Computed values

lanthanum copper nitride (La₃CuN₃) (P4/mmm, No. 123) by PBEsol => formation energy from the elements -1.19 eV atom⁻¹
CaCu4P2 (R-3m) by vdW-DF3-opt2 => formation energy from the elements -0.43 eV atom⁻¹
TiCo₂CuAlGa (Pmm2, No. 25), Pmm2 order with 50% unlike pairs by r2SCAN => formation energy from the elements -0.30 eV atom⁻¹
magnesium mercury zinc telluride (MgHg₂ZnTe₄) (Pmm2, No. 25) by HSE06 => formation energy from the elements -0.54 eV atom⁻¹
Rb2KI3Br6 (C2/m) by r2SCAN => formation energy from the elements -1.19 eV atom⁻¹
beta′-CuZn by PET-OMat-S (machine-learned potential) => formation energy from the elements -0.09 eV atom⁻¹ [experimental value: formation enthalpy = -23.45 kJ/mol (β′, 298 K)]
Ba-Pd-Zn compound BaPdZn₃ (Pm-3m, No. 221) by HSE06 => formation energy from the elements -0.40 eV atom⁻¹
indium gallium telluride (InGaTe₃) (P6₃/mmc, No. 194) by PBEsol => formation energy from the elements -0.07 eV atom⁻¹
Pd-In-Sn compound Pd₄In₃Sn₃ (P2/c, No. 13) by r2SCAN => formation energy from the elements -0.42 eV atom⁻¹
thorium diselenide (P4/nmm, No. 129) by HSE06 (remark: doubtful: it includes the strain energy of another functional's geometry) => formation energy from the elements -1.86 eV atom⁻¹
W-Rh compound WRh₃ (P6₃/mmc, No. 194) by PBEsol => formation energy from the elements -0.30 eV atom⁻¹
RbAuI₄O₁₂ (C2, No. 5) by PBEsol => formation energy from the elements -0.59 eV atom⁻¹
Hf-Fe-Cd compound Hf₂FeCd (P4/mmm, No. 123) by PET-OMat-S (machine-learned potential) => formation energy from the elements -0.13 eV atom⁻¹
Ta-Pd compound Ta₃Pd₂ (I4/mmm, No. 139) by HSE06 (remark: doubtful: it includes the strain energy of another functional's geometry) => formation energy from the elements -0.40 eV atom⁻¹
calcium scandium palladium arsenide (CaScPd₂As₂) (P-3m1, No. 164) by PET-OMat-S (machine-learned potential) => formation energy from the elements -0.98 eV atom⁻¹
yttrium nickel thallium germanide (Y₂Ni₃TlGe₄) (P-4m2, No. 115) by HSE06 => formation energy from the elements -0.56 eV atom⁻¹
Y2WMoSi2C (Cm) by r2SCAN => formation energy from the elements -0.67 eV atom⁻¹
Sr₂CuN₂O₈ (C2/m, No. 12) by PBEsol (remark: doubtful) => formation energy from the elements -1.23 eV atom⁻¹
NiAs-type zirconium monotelluride by PET-OMAD-S (machine-learned potential) => formation energy from the elements -0.92 eV atom⁻¹
LiAgBa₂Te₂F₂ (P-4m2, No. 115) by LDA => formation energy from the elements -2.25 eV atom⁻¹
C₁₂H₈N₂O₄ (P-1, No. 2) by r2SCAN+D3(BJ) => formation energy from the elements -0.36 eV atom⁻¹
CuScGaTe4 (P222) by HSE06 (remark: doubtful: it includes the strain energy of another functional's geometry) => formation energy from the elements -0.50 eV atom⁻¹
La-Pd-Au-Ag compound La₂PdAuAg₄ (P1, No. 1), P1 order with 33% unlike pairs by r2SCAN => formation energy from the elements -0.40 eV atom⁻¹
Fe-Ga-Sn compound FeGaSn (Pmmm, No. 47) by PBEsol (remark: not the ground state; doubtful) => formation energy from the elements 0.00 eV atom⁻¹
Au-Cu-Ni-In compound Au₂Cu₃NiIn₂ (Amm2, No. 38) by MACE-MPA-0 (machine-learned potential) => formation energy from the elements -0.03 eV atom⁻¹
gamma-Na₂UF₆ by r2SCAN => formation energy from the elements -3.61 eV atom⁻¹
Hf2NbGe2 (P4/mbm) by AM05 (remark: doubtful: it includes the strain energy of another functional's geometry) => formation energy from the elements -0.75 eV atom⁻¹
magnesium metaphosphate (P-31m, No. 162) by RPA@r2SCAN => formation energy from the elements -2.41 eV atom⁻¹
Mg4TbNi4Al4 (I4/mmm) by PBE => formation energy from the elements -0.29 eV atom⁻¹
Sr2FeTaO6 (Fm-3m) by AM05 => formation energy from the elements -2.68 eV atom⁻¹
InAs (Cmcm) by WC (remark: doubtful: it includes the strain energy of another functional's geometry) => formation energy from the elements -0.06 eV atom⁻¹ [experimental value: InAs (zincblende, F-43m): formation enthalpy = -57.7 kJ/mol (300 K)]
C₂₄H₁₅F₆O₈SbS₈ (P-1, No. 2) by SevenNet-l3i5+D3(BJ) (machine-learned potential) => formation energy from the elements -0.50 eV atom⁻¹